Computed values

The (100) facet of In$_3$NP$_2$ (Imm2) (7.9 Å film) was studied in r2SCAN+D3(BJ)-ATM, where its E$_{vac}$ − E$_{CBM}$ equals 4.21 eV. The (010) surface of BaSI (C2/m) (6.4 Å film) was studied in DFT-r2SCAN, where its E$_{vac}$ − E$_{CBM}$ equals 2.33 eV. Within r2SCAN+D3(BJ)-ATM, the (010) facet of CaBi$_2$O$_4$ (C2/m) (8.8 Å film) is found to have an E$_{vac}$ − E$_{CBM}$ of 2.59 eV. The (110) surface of Rb2PdF3Br (Amm2) (9.0 Å film) was studied in vdW-DF-C09 (remark: doubtful: the cells may differ in a second way, such as a distortion that only some of them made, so their differences needn't come from the stated change), where its E$_{vac}$ − E$_{CBM}$ equals 3.55 eV.